Calculated properties

With r²SCAN, we obtain for PtZnSn [F-43m] a shear modulus of elasticity of 25.5 GPa, an E-modulus of 71.6 GPa, a Poisson's ratio ν of 0.40, a density ρ of 10.8 g/cm3, a bulk modulus of 122 GPa and an elastic anisotropy (universal index) of 0.30.